Q: What does HSE06 hybrid DFT give for Cu2ZnSiO4 [#12]?
A: The calculated bandgap energy is 2.61 eV.

Task: estimate the DFT (PBEsol) result for Si substituting for O (6-fold site) in hexagonal La2O3 [P-3m1] (5.56% Si).
Answer: total magnetic moment per cell 2 μB